First-principles data

Within DFT (PBEsol), the (100) face of AuCuAl4 in I422 (12.3 Å film) is found to have an electronic density of states near the Fermi level (within about 0.2 eV) of 0.376 states/eV per atom. Within r²SCANh, the (110) face of zinc-blende SiGe in F-43m (13.9 Å film, hydrogen-capped) is found to have a calculated band gap of 1.64 eV. Measurements on Si0.5Ge0.5 (alloy, amorphous) find an optical gap of 1.45 eV (film, hydrogenated a-Si,Ge:H, about 50 at.% Ge, glow discharge, Tauc plot). Within PET-OMAD-S (machine-learned potential), Al3InAsSb3 in Pm is found to have an average volume per atom of 28.7 Å3/atom. Mg2CdHgTe4 in Pm was studied in HSEsol, where its calculated maximum bandgap in the neighbourhood of the Fermi energy equals 1.430 eV and its calculated E_gap (HOMO-LUMO) equals 1.430 eV. Within MACE-MPA-0 (machine-learned potential), a neutral C interstitial defect (C(i)) in fluorite-type nickel disilicide (24-atom cell, Ni-rich) is found to have a defect formation enthalpy ΔHf of 2.90 eV. Al4TeSe2S in P3m1 was studied in PBE+D3(BJ), where its cell parameter a equals 3.773 angstrom and its c equals 16.28 angstrom. Within DFT (PBEsol), the (010) face of Pb5S3Se2 in Immm (6.1 Å film) (remark: doubtful: it includes the strain energy of another functional's geometry) is found to have a surface energy γ of 0.18 J/m2. A neutral vacancy on the Nb sublattice (V(Nb)) (6-fold site) in Nb3Ga2 in P4/mbm (30-atom cell) was studied in r2SCAN meta-GGA, where its electronic density of states near the Fermi level (within about 0.4 eV) equals 0.494 states/eV per atom. Within DFT (PBE), Lu at the Sc position (Lu(Sc)) in cubic Laves phase ScNi2 (1 in 8) is found to have a substitution energy of 0.12 eV. Mg2TiGeO6 in R3 was studied in DFT-LDA, where its average volume per atom equals 9.8 Å3/atom. Within DFT (PBEsol), Mg at the Ag position (Mg(Ag)) in Pt2AgZn in Pmmm (under +1% of biaxial strain in the (100) plane ({100} on the underlying tetragonal axes), 1 in 8) is found to have an electronic density of states near the Fermi level (within about 0.4 eV) of 0.357 states/eV per atom. Ba2SO5 in C2/m was studied in DFT (PBEsol) (remark: doubtful), where its hole effective mass (harmonic mean over directions) equals 3.314 m0. Within DFT (PBEsol), Ti substituting for Hf (next to 4 C and 2 N) in Hf4C3N in Pm-3m (1 in 16) is found to have an electronic density of states near the Fermi level (within about 0.4 eV) of 0.202 states/eV per atom. The (010) face of TiPdSi2 in Pmc21 (14.3 Å film) was studied in PET-OMAD-S (machine-learned potential), where its surface energy γ equals 1.46 J/m2. Within PBE+D4, the (010) surface of CuGaAsCl in Cc (7.9 Å film) (remark: doubtful: it includes the strain energy of another functional's geometry) is found to have a surface energy γ of 0.37 J/m2. A neutral vacancy on the Sn sublattice (V(Sn)) in SnGe7 in P-43m (32-atom cell, Ge-rich) was studied in SevenNet-0 (machine-learned potential), where its defect formation enthalpy ΔHf equals 1.15 eV.